crystal, symmetry, system, method, remark, result, experiment
MoPt₂Ni₂, C2/m, -, HSE06 hybrid DFT, -, "electronic DOS in a window of about ±0.2 eV centered on the Fermi energy 0.536 states/eV per atom; G_VRH 104.7 GPa; E_Hill 278.1 GPa; Poisson's ratio from the Hill-averaged bulk and shear moduli 0.329; polycrystalline longitudinal elastic wave velocity vl 5.199 km/s; speed of sound (shear waves, polycrystal) 2.627 km/s", -
Ag₃Al, Pmm2, -, optB88-vdW, "doubtful: the k-mesh, or the interpolation on it, may be too coarse", electronic DOS in a window of about ±0.2 eV centered on the Fermi energy 0.315 states/eV per atom, -
Zr₄Zn₃In, P4/mmm, -, DFT-LDA, -, electronic DOS in a window of about ±0.2 eV centered on the Fermi energy 0.734 states/eV per atom, -
cubic perovskite SrFeO₃, -, "+4.5% uniaxial strain along [001], other dimensions held", r2SCAN+rVV10, -, electronic DOS in a window of about ±0.2 eV centered on the Fermi energy 0.148 states/eV per atom; electron spin polarization in an energy window around EF 36.50 %; maximum site-projected spin moment 3.424 μ_B; total energy per atom referenced to zero strain 16.06 meV/atom; tension-positive uniaxial stress 10.20 GPa, "unstrained SrFeO3 (cubic perovskite, Pm-3m): ordered moment = 2.7 μB (for Fe, 77 K, stoichiometric, helical order)"
MoRu2Cu, P4/mmm, -, mBEEF, -, electronic DOS in a window of about ±0.2 eV centered on the Fermi energy 0.554 states/eV per atom; Fermi velocity averaged over the Fermi surface 3.852 10⁵ m/s, -
HfNbCu, P4/nmm, -, DFT-LDA, -, electronic DOS in a window of about ±0.2 eV centered on the Fermi energy 0.830 states/eV per atom, -
Ti₃NbN₄, I4/mmm, -, DFT (PBEsol), -, electronic DOS in a window of about ±0.2 eV centered on the Fermi energy 0.426 states/eV per atom; G_VRH 192.2 GPa; E_Hill 477.9 GPa; C11 677.3 GPa; C12 124.5 GPa; C13 127.7 GPa, -
GaAuBi₂, R3m, at 6 GPa, DFT (PBEsol), -, electronic DOS in a window of about ±0.2 eV centered on the Fermi energy 0.395 states/eV per atom; Fermi velocity averaged over the Fermi surface 7.536 10⁵ m/s, -